Calculated properties

We ran r2SCAN+rVV10 on monolayer GaSe-type InS on a polar monolayer of α-In2Se3-type Ga2Se3 (1×1 on 1×1 cells, the polar layer strained to fit) (remark: not checked against measurements) and found that its biaxial strain of the α-In2Se3-type Ga2Se3 layer is 2.10 %, its unsigned potential step across a free-standing α-In2Se3-type Ga2Se3 layer on this lattice is 1.223 V and its biaxial strain of the GaSe-type InS layer is 0.00 %. We ran r2SCAN on an O atom (bonded to 1 Ga and 3 Zn; 3.07 Å from the defect) at an O vacancy (charge +2; the missing O was bonded to 1 Ga and 2 Zn; nearest metals Zn at 2.1 Å, Zn at 2.1 Å, Ga at 2.5 Å, Zn at 2.9 Å and Zn at 3.3 Å) in amorphous ternary oxide containing gallium and zinc in a mole ratio of 1 to 2 (remark: such values missed their lab check; a learned potential made the glass; includes a lasting rearrangement of the glass) and found that its nuclear quadrupole coupling constant C_Q of ¹⁷O is -2.78 MHz and its asymmetry parameter of the nuclear quadrupole interaction is 0.61. We ran r2SCAN+rVV10 on a C atom (in a molecule with no bond to the surface; bonded to 3 H and O; C-O 1.41 Å) of intact adsorbed Hf(OMe)4 on SiO2(101) (α-cristobalite, OSiMe3: 2.4 nm⁻², OH: 2.4 nm⁻²) (adsorbate coverage of 0.61 per nm²) (remark: one of several forms of this termination) and found that its bonded C–H distance is 1.09 angstrom and its vertical position with respect to the top non-H surface atom prior to adsorption is -1.1 angstrom. When the band of the Mo-O stretch of OH bonded to Mo (one mode per cell) at the reacting site after the step O-MoCl4* + H2O → O-MoCl3(OH)* + HCl (earlier: MoCl5 binds at O-H and loses Cl as HCl) on α-Al2O3(0001) (hydroxylated, bridging OH: 15.3 nm⁻²) (in-plane cell area of 1.4 nm²) is calculated with rev-vdW-DF2 (remark: such values missed their lab check in r2SCAN+rVV10; the product may have lower forms; less sure, as it couples to atoms that were held), the vibrational frequency in the harmonic approximation is 615 cm^-1. We ran one-shot HSE06 on r2SCAN+rVV10 orbitals and geometries on a freestanding (101)-oriented tetragonal ZrO2 (P42/nmc) thin film with a thickness of 6 cation layers (clean slab co-doped (1 Ta_Zr, 1 N_O) per 45 Å² cell, dopants in the cation layer beneath the outermost one, indexed on a 3.6 × 3.6 × 5.2 Å cell) (remark: not checked against measurements; the k-mesh can miss a band edge) and found that its depth of the valence band maximum below the vacuum level of the face near the dopants is 7.08 eV, its ionization potential on the side away from the dopants is 7.89 eV, its EA (surface nearest the dopants) is 2.12 eV, its electron affinity of the far surface is 2.93 eV and its calculated band gap (counting any surface states) is 4.96 eV. When diamond(100)-(2×1), with one H on each dimer atom, after replacing 1.0 H per nm² by F (1.01 nm² cell) is calculated with r2SCAN+rVV10, the ⟨q_Bader⟩ before modification, surface C sites taking up 1 added F is 0.01 e, the mean Bader charge of surface C bonded to 1 added F, after modification is 0.53 e, the avg. C-C back bond length, surface before modification, intact bonds, surface C with 1 added F is 1.566 angstrom and the mean bond distance from surface C carrying 1 added F to its back-bonded C neighbours, intact bonds, after modification is 1.558 angstrom. When wz-ZnO with La and compensating vacancies on 8.33% and 4.17% of the cation lattice sites, respectively (fully relaxed, one Zn42La4O48 SQS, lowest unconstrained polarization switching pathway found for 48 f.u.) is calculated with r2SCAN+rVV10, the V‡ per cation site is 24.55 Å^3, the c/a ratio at the transition state is 1.600 and the calculated band gap (at the transition state) is 1.45 eV. When a single Co adatom on Ti(0001) under 3% of biaxial tension is calculated with RPBE (remark: the same calculation in r2SCAN+rVV10 missed its lab check on metal adatoms; the adatom is metastable, as it's lower once it enters or rearranges the surface; functionals disagree on its spin), the adatom adsorption energy E_ads (gas-phase atom as zero, negative if bound) is -4.272 eV.